DFT results

Compound & Case & Theory & Remark & Result \\
\hline
a-SiO$_2$ with a surface OH coverage of 4.1 per nm² & reaction O-H* + MoO2Cl2 → O-MoO2Cl* + HCl at a full inhibitor layer of acetic acid (bound by AcOH + OH* → C2H3O2* + H2O; 3.4 per nm²), less one molecule per cell,, lateral cell area 1.45 nm², under 10 Pa of gas & transition-state theory on optB88-vdW//r2SCAN+rVV10 & not checked against measurements; one patch of a glass that a learned potential made; the separated products may be too high; the slab has a lower form; with estimated vibrations & E$_a$,des of the gaseous product at 400 °C (Arrhenius) 0.36 eV; log10(k$_{des}$/s⁻¹) of the gaseous product at 400 °C 12.7 \\
a-HfO$_2$ with a surface OH coverage of 6.7 per nm² & reaction [C2H5S]* + HfCl4 → Cl* + [C2H5S]HfCl3 at a full inhibitor layer of ethanethiol (bound by EtSH + OH* → C2H5S* + H2O; 3.3 per nm²), less one molecule per cell,, lateral cell area 1.19 nm², under 10 Pa of gas & transition-state theory on rev-vdW-DF2//r2SCAN+rVV10 & not checked against measurements; in the adsorbed product the ligand only bridges to the surface; one patch of a glass that a learned potential made; with estimated vibrations & E$_a$,des of the gaseous product at 250 °C (Arrhenius) 1.38 eV; log10(k$_{des}$/s⁻¹) of the gaseous product at 250 °C 6.7 \\
β-Si$_3$N$_4$(0001) slab carrying 6.0 OH and 6.0 NH surface groups per nm² & reaction O-H* + Ru(dmpd)2 → O-Ru(dmpd)* + Hdmpd (Ru(dmpd)2 = bis(2,4-dimethylpentadienyl)ruthenium), lateral cell area 1.50 nm², under 10 Pa of gas & transition-state theory on optB88-vdW//r2SCAN+rVV10 & not checked against measurements; the slab has a lower form & E$_a$,des of the gaseous product at 250 °C (Arrhenius) 1.22 eV; log10(k$_{des}$/s⁻¹) of the gaseous product at 250 °C 8.6 \\
a-Al$_2$O$_3$ with a surface OH coverage of 7.2 per nm² & reaction Mo(MeCp)(CO)2(NO) → Mo(MeCp)(CO)(NO)* + CO (Mo(MeCp)(CO)2(NO) = dicarbonyl(methylcyclopentadienyl)(nitrosyl)molybdenum) at a full inhibitor layer of (dimethylamino)trimethylsilane (bound by SiMe3(NMe2) + H* → SiC3H9* + C2H7N; 2.7 per nm²), less one molecule per cell,, lateral cell area 1.11 nm², under 10 Pa of gas & transition-state theory on HSE06-D3(BJ)//r2SCAN+rVV10 & not checked against measurements; one patch of a glass that a learned potential made; the slab has a lower form; with estimated vibrations & E$_a$,des of the gaseous product at 250 °C (Arrhenius) 0.31 eV; log10(k$_{des}$/s⁻¹) of the gaseous product at 250 °C 10.9 \\